Within r2SCAN, quasi-harmonic to first order, Tm2Ir5B4 (Fmmm) is found to have a mean linear thermal expansion at 300 K by r2SCAN of 6.9 10⁻⁶/K, a mean linear thermal expansion from 300 to 1000 K by r2SCAN of 7.6 10⁻⁶/K, a mean Grüneisen parameter at 300 K by r2SCAN of 1.85 and a thermal pressure coefficient at 300 K by r2SCAN of 4.75 MPa/K.
Cs2AgPbCl5 (Ima2) was studied in DFT-r2SCAN, where its hole mass in the heaviest direction equals 34.44 mₑ, its holes' distance to the next band at their edge equals 0.02 eV, its electrons' least distance to the next band, among the states near their edge equals 0.00 eV, its holes' least distance to the next band, among the states near their edge equals 0.00 eV, its distance from the electrons' edge to the other spin's equals 0.00 eV and its distance from the holes' edge to the other spin's equals 0.00 eV.
huntite-type YGa$_3$B$_4$O$_{12}$ was studied in r2SCAN, of the electrons alone, at long wavelengths, where its refractive index equals 1.824 and its birefringence equals 0.083.
Within DFT-r2SCAN, Pd$_2$SrAs$_2$ (P4/mmm, tetragonal) is found to have a volume of 20.2 Å³/atom.
Within HSE06, of the electrons alone, at long wavelengths, Ca$_2$CN$_2$F$_2$ (P$\bar{1}$, triclinic) is found to have a birefringence of 0.307 and a refractive index of 1.664.
Ge(SH)2 (P21) was studied in DFT-r2SCAN, where its volume equals 20.9 Å³/atom.
Hg2RbAsBr2 (P-4m2) was studied in r2SCAN+rVV10, where its density equals 6.04 g/cm³, its energy above competing phases equals 82 meV/atom and its cohesive energy equals 2.15 eV/atom.
Within DFT (LDA), SnCdP$_2$ (Pmc2$_1$, orthorhombic) is found to have a volume of 24.3 Å³/atom.
Pt$_3$PdRhBa (P$\bar{6}$m2, hexagonal) was studied in DFT-r2SCAN, where its width of the hyperbolic range of photon energy equals 0.00 eV, its chroma C* equals 1, its lightness L* equals 83, its redness a* equals 1, its yellowness b* equals 0.00 and its least plasma energy over polarisations equals 3.62 eV.
Y$_3$LiSiSe$_6$S (P6$_3$, hexagonal) was studied in r2SCAN+rVV10 (remark: without LO-TO splitting), where its top optical phonon equals 519 cm-1.
Within DFT-r2SCAN, Li2O2 (Pmmn) is found to have a net moment of 0.00 μB/atom.
BaMg2(PO4)2 (P21/c) was studied in DFT-r2SCAN, where its net moment equals 0.00 μB/atom.